At the hybrid DFT (HSE06) level, ScGaZnO₄ [R3m] shows a calculated min. direct gap of 3.973 eV.

According to GFN1-xTB (tight binding), CoNi₃Si₈ [P4/mmm] (+2% biaxial strain parallel to (001), zero out-of-plane strain) has an energy relative to the unstrained structure of 8.555 meV/atom and a ⟨σ∥⟩ (tension positive) of 4.302 GPa.

At the DFT (PBEsol) level, FePtNi [P3m1] shows a density of states within about 0.2 eV of the Fermi energy of 0.871 states/eV per atom, an average band velocity magnitude at EF of 3.983 10⁵ m/s, a spin polarisation of the electronic states near the Fermi level of -57.91 %, a largest atomic spin magnetic moment of 2.769 Bohr magnetons, an unscreened plasma energy averaged over polarisation directions of 6.538 eV and a Drude plasma frequency for light polarized in the basal plane of 7.126 eV.

At the WC level, a sheet of Bi2Se3 shows an electron effective mass m* of 0.13 m0.

According to DFT (PBE), BaScInSi2 [Cmmm] has an enthalpy of formation of -0.31 eV per atom.

At the DFT (PBEsol) level, ReTcB₄ [C2/m] (biaxially strained by -0.75% in the (001) plane) shows a density of states within about 0.4 eV of the Fermi energy of 0.214 states/eV per atom, an energy relative to the unstrained structure of 2.764 meV/atom and a ⟨σ∥⟩ (tension positive) of -6.481 GPa.

According to PBEsol0, Cd3SeTe2 [Imm2] (at 8 GPa) has a calculated min. direct gap of 2.379 eV.

At the DFT (LDA) level, FeNiB [Ima2] (at a pressure of 4 GPa) shows a density of states within about 0.2 eV of the Fermi energy of 0.842 states/eV per atom, a spin polarisation of the electronic states near the Fermi level of -33.63 % and a largest atomic spin magnetic moment of 1.524 Bohr magnetons.

At the SevenNet-0 (machine-learned potential) level, Co3Pt4Sn4 [P3m1] shows an arithmetic mean of the Voigt and Reuss shear moduli of 8.29 GPa, a Young's modulus (Voigt–Reuss–Hill average) of 24.38 GPa, a C11 of 151.2 GPa, a C12 of 144.8 GPa, a C13 of 120.8 GPa and a C33 of 208.1 GPa.

According to DFT (PBE), Au₂AgIn [Pmm2] has a calculated band gap of 0.00 eV.

According to DFT (PBE), Fe₂CoPt₅Ni₂ [P4mm] (biaxially strained by -1% in the (100) plane) has an average volume per atom of 13.5 Å3/atom.

At the PBE+D3(BJ) level, SnTiSe₄ [P-3m1] shows a density of states within about 0.4 eV of the Fermi energy of 0.586 states/eV per atom.